DFT results

Calculations on interstitial O at the coincidence interface of RuAl(110) with Ti(0001) (one solute atom per 1.26 nm², matched at 10:18 surface cells, rotated by 5.3°, Ti strained by -2.2% and -4.2%) with DFT-r2SCAN (remark: not checked against measurements; an idealized interface, with no sites tried inside the Ti; a lower, rearranged form isn't counted; the conductor would break within itself first) yield a free-surface segregation energy from an interstitial site in bulk RuAl (negative if bound) (solute on the RuAl fracture surface) of -2.29 eV. Calculations on NH2 on α-cristobalite SiO2(101) with 4.9 Si-CH3/nm² (molecular adsorption, coverage 0.61 nm⁻²) with RPBE-D3//r2SCAN+rVV10 (remark: not checked against measurements) yield an adsorption energy (negative if bound) of -0.28 eV. Calculations on an F atom (bonded to C; one of 6 alike) of intact adsorbed hexafluorobutadiene on bare Si(100) in the p(2×2) buckled-dimer reconstruction (θ = 0.85 nm⁻²) with r2SCAN ΔSCF on r2SCAN+rVV10 geometries (remark: not checked against measurements) yield a core-level F 1s binding-energy shift (relative to F bonded to C in gaseous C4F6, 1.31 Å from its heavy neighbour) of -3.65 eV, an initial-state part of the F 1s shift (relative to F bonded to C in gaseous C4F6, 1.31 Å from its heavy neighbour) of -1.65 eV and a final-state (screening) part of the F 1s shift (relative to F bonded to C in gaseous C4F6, 1.31 Å from its heavy neighbour) of -2.00 eV. With DFT-r2SCAN, we obtain for As incorporated on the N sublattice (As_N) in wurtzite InN (P6_3mc) a Bader charge of the As atom (defect charge +1) of -0.87 e and a Bader charge of the As atom (defect charge 0) of -1.01 e. Calculations on Mg incorporated on the Si sublattice (Mg_Si) in β-Si3N4 (P6_3/m) (minimum-energy configuration at every charge state) with DFT-r2SCAN (remark: the supercell may bias an open shell's anisotropy; not checked against measurements) yield a slope of the formation energy with tensile biaxial strain in the (001) plane (charge 0) of -263 meV/%, a slope of the formation energy with tensile strain under uniaxial stress along [100] (charge 0, minimum over orientations) of -128 meV/% and a slope of the formation energy with tensile strain under uniaxial stress along [100] (charge 0, maximum over orientations) of -33 meV/%. Calculations on the complexation of aqueous Hf(OH)4(H2O)2 by C4H6O6 to form Hf(C4H3O6)(OH)(H2O)3 plus 2 H2O (ligand, in any protonation state: L-tartrate) with ωB97M-V/C-PCM//B3LYP-D4 with no outer waters (remark: not checked against measurements, and ωB97M-V/SMD's mean absolute error on binding constants is 8.1 log units) yield a log10 of the equilibrium constant at 25 °C of 8.2. Calculations on CH4(ads) → CH3(ads) + H(ads) on the Ru(0001) surface with harmonic transition-state theory on rev-vdW-DF2 (remark: this method missed its lab check on barriers) yield a log10 of the forward rate constant in s⁻¹ (200 °C) of 5.7, a log10 of the forward rate constant in s⁻¹ (300 °C) of 6.7, a log10 of the forward rate constant in s⁻¹ (400 °C) of 7.3, a log10 of the backward rate constant in s⁻¹ (300 °C, per site at unit coverages) of 4.1 and a log10 of the reaction probability per collision from the gas (300 °C) of -4.7. With PBE0-D3(BJ)//ωB97X-D3(BJ), we obtain for Cl atom loss from gaseous BCl2(NCO) to form BCl(NCO) (remark: not checked against measurements) a bond dissociation energy at 0 K of 5.00 eV. Calculations on the reaction Sc (adatom) + Al (top layer) → Sc (top layer) + Al (adatom) (an adatom's exchange into the top layer) on clean AlN(10-10) (1.23 nm² cell) with transition-state theory on r2SCAN+rVV10 (remark: not checked against measurements) yield a log10 of the rate constant of crossing the barrier in s⁻¹ (1100 °C) of 7.0, a log10 of the rate constant of crossing the barrier in s⁻¹ (1350 °C) of 8.0 and a log10 of the rate constant of crossing the barrier in s⁻¹ (1600 °C) of 8.7. With DFT-PBEsol, we obtain for cubic MgO (Fm-3m) (under (111)[1-10] shear, all other stress components relaxed) (remark: not checked against measurements; in r2SCAN an instability sets in before the peak) an engineering shear strain at the peak stress of 28 %. Calculations on the reaction CF3CO* → CF3* + CO* on Rh(111) precovered with 4.0 N per nm² (1.01 nm² cell) with RPBE//rev-vdW-DF2 (remark: not checked against measurements) yield a reaction energy (each species adsorbed separately) of -0.89 eV. Calculations on the band of the bend of OH bonded to three In (the higher in wavenumber of 2 such; 3 modes per cell) on bixbyite In2O3(111) hydroxylated to 3.4 bridging OH groups per nm² (1.8 nm² supercell) with r2SCAN+rVV10 (remark: not checked against measurements) yield an infrared intensity (per cell, field normal to the surface) of 0.3 km/mol.